a-As8Se28Te64
functional: r2SCAN+rVV10
remark: a learned potential made the glass
mass density (ρ): 5.363 g/cm^3
Young modulus: 18.2 GPa
average coordination number: 2.26
avg. bond length: 2.691 Å
formation energy: 0.0959 eV/atom

amorphous Al20Ni8Ta72 alloy
functional: r²SCAN
remark: a learned potential made the glass
mass density (ρ): 13.50 g/cm^3
average coordination number: 12.4
avg. bond length: 2.913 Å
formation energy: -0.0101 eV/atom